Ge2Si (space group No. 44), -3% uniaxial deformation along [001] by DFT (PBEsol) => lattice parameter a 3.985 Å, cell parameter along the b axis 11.94 Å, unit-cell parameter c 5.410 Å, density ρ 4.472 g cm⁻³, mean NN distance 2.396 Å, shortest bond length from Ge to its first coordination sphere 2.388 Å
Al2BP2As (space group P3m1) by r2SCAN meta-GGA => lattice parameter a 3.710 Å, unit-cell parameter c 9.218 Å, density ρ 3.047 g cm⁻³, mean NN distance 2.188 Å, shortest bond length from P to its first coordination sphere 1.969 Å, longest P bond length in the first coordination shell 2.355 Å
CdFr2Te2 (space group No. 72) by r2SCAN meta-GGA => lattice parameter a 8.128 Å, cell parameter along the b axis 15.78 Å, unit-cell parameter c 7.535 Å, density ρ 5.594 g cm⁻³, mean NN distance 3.315 Å
Ge2MoTi3 (space group No. 10) by r2SCAN meta-GGA => lattice parameter a 4.218 Å, cell parameter along the b axis 3.498 Å, unit-cell parameter c 6.639 Å, density ρ 6.878 g cm⁻³, mean NN distance 2.680 Å, average distance from Mo to its 12 nearest neighbors 2.802 Å
Au2CuSbSe4 (space group I-42m), at 1.5 GPa by r2SCAN meta-GGA => lattice parameter a 5.767 Å, unit-cell parameter c 11.98 Å, density ρ 7.461 g cm⁻³, mean NN distance 2.457 Å, shortest bond length from Cu to its first coordination sphere 2.380 Å, longest Cu bond length in the first coordination shell 2.380 Å
ordered Sr0.5Ca0.5Ga (space group No. 38) by DFT (PBEsol) => lattice parameter a 4.425 Å, cell parameter along the b axis 4.094 Å, unit-cell parameter c 12.02 Å, density ρ 4.074 g cm⁻³, mean NN distance 2.931 Å
Ca2SSe2Sr (space group No. 71), -3.6% equibiaxial strain in (001) by r2SCAN meta-GGA => lattice parameter a 4.068 Å, cell parameter along the b axis 5.758 Å, unit-cell parameter c 12.97 Å, density ρ 3.910 g cm⁻³, mean NN distance 2.883 Å, shortest bond length from S to its first coordination sphere 2.879 Å
KGeSb (space group R3m) by r2SCAN meta-GGA => lattice parameter a 4.143 Å, unit-cell parameter c 19.45 Å, density ρ 4.022 g cm⁻³, mean NN distance 2.969 Å
In2O8SnTe (space group No. 65), under 4 GPa by HSE06 hybrid DFT => lattice parameter a 6.600 Å, cell parameter along the b axis 6.884 Å, unit-cell parameter c 6.374 Å, density ρ 6.927 g cm⁻³, mean NN distance 1.955 Å, shortest bond length from Sn to its first coordination sphere 1.960 Å
Th2NAsO (space group P3m1), +0.5% biaxial strain in the (0001) plane by r2SCAN meta-GGA => lattice parameter a 4.079 Å, unit-cell parameter c 6.965 Å, density ρ 9.416 g cm⁻³, mean NN distance 2.501 Å, shortest bond length from As to its first coordination sphere 3.037 Å, longest As bond length in the first coordination shell 3.596 Å
AsIn2N (space group No. 123) by r2SCAN meta-GGA => lattice parameter a 3.724 Å, unit-cell parameter c 5.229 Å, density ρ 7.294 g cm⁻³, mean NN distance 2.615 Å, shortest bond length from In to its first coordination sphere 2.615 Å, longest In bond length in the first coordination shell 2.633 Å
In5P4Sb (space group I-4m2), -2% biaxial strain in the (001) plane by r2SCAN meta-GGA => lattice parameter a 4.186 Å, unit-cell parameter c 30.77 Å, density ρ 5.050 g cm⁻³, mean NN distance 2.580 Å, shortest bond length from Sb to its first coordination sphere 2.756 Å, longest Sb bond length in the first coordination shell 2.756 Å
PbSeSnTe (space group No. 10) by r2SCAN meta-GGA => lattice parameter a 7.684 Å, cell parameter along the b axis 4.435 Å, unit-cell parameter c 7.694 Å, density ρ 7.150 g cm⁻³, mean NN distance 3.101 Å, angle β between the conventional lattice vectors a and c 109.4 °
W3Mo3Pt2 (space group P-4m2) by r2SCAN meta-GGA => lattice parameter a 3.964 Å, unit-cell parameter c 7.882 Å, density ρ 16.48 g cm⁻³, mean NN distance 2.794 Å
NbCoMo4 (space group Cmm2), +0.8% biaxial strain in the (001) plane by r2SCAN meta-GGA => lattice parameter a 3.263 Å, cell parameter along the b axis 4.352 Å, unit-cell parameter c 12.83 Å, density ρ 9.763 g cm⁻³, mean NN distance 2.598 Å, shortest bond length from Co to its first coordination sphere 2.470 Å
CrV7 (space group No. 139), -1.5% equibiaxial strain in (001) by r2SCAN meta-GGA => lattice parameter a 4.118 Å, unit-cell parameter c 12.06 Å, density ρ 6.632 g cm⁻³, mean NN distance 2.539 Å, shortest bond length from Cr to its first coordination sphere 2.530 Å, longest Cr bond length in the first coordination shell 2.530 Å